Calculated properties

HSE06 + SOC predicts that an In$_{0.6875}$Al$_{0.125}$Ga$_{0.1875}$As/Ga$_{0.4375}$In$_{0.5625}$As heterostructure (substrate: InP(001)) has a conduction-band offset (Ga0.4375In0.5625As minus In0.6875Al0.125Ga0.1875As) of -0.075 eV, a valence-band offset (In0.6875Al0.125Ga0.1875As minus Ga0.4375In0.5625As) of -0.032 eV, a calculated band gap E$_g$ of In$_{0.6875}$Al$_{0.125}$Ga$_{0.1875}$As of 0.708 eV and a calculated band gap E$_g$ of Ga0.4375In0.5625As of 0.601 eV.